optB88-vdW//rev-vdW-DF2 predicts that the β-Mo$_{2}$N(001) surface reaction MoNF$_{4}$(ad) + H(ad) → MoNF$_{3}$(ad) + HF(ad) (Mo/N termination) (remark: this method puts whole depositions too far uphill) has a reaction energy (each species adsorbed separately) of 0.86 eV. r²SCAN + Landauer transport predicts that the asymmetric 54.0° grain boundary (-2 -11 8)/(-4 -1 2) (Σ63) in L12 Al3Sc (remark: this method missed its lab check on pure metals' clean boundaries) has a specific resistance of 1.92 fΩ m², a mean electron reflection probability (incident from the (-2 -11 8) grain) of 51.8 %, a mean electron reflection probability (incident from the (-4 -1 2) grain) of 52.5 % and a Landauer conductance per area of 0.2710 ×10¹⁵ S/m².